Simulation summary

rev-vdW-DF2//r²SCAN+rVV10 predicts that hydroxylated monoclinic HfO2(-111), with 2.3 terminal OH and 2.3 bridging OH per nm², after adsorbing 4.6 HCl per nm² (1.31 nm² cell) has a shift of the vacuum level from the unmodified surface, relative to the potential deep in the slab of 1.08 eV.
rev-vdW-DF2//r²SCAN+rVV10 gives hydroxylated α-phase Al₂O₃(0001) with 15.3 bridging OH per nm², after replacing 0.7 OH per nm² with Cl (1.37 nm² supercell) a shift of the vacuum level from the unmodified surface, relative to the potential deep in the slab of 0.55 eV.
RPBE//r²SCAN+rVV10 gives Si(100)-(2×1):H,OH (one OH and one H per dimer, every OH on the same side of the row) after substituting F for 1.7 OH per nm² (1.18 nm² supercell) (remark: r2SCAN+rVV10 missed its lab check on level shifts) a shift of the vacuum level from the unmodified surface, relative to the potential deep in the slab of 0.47 eV.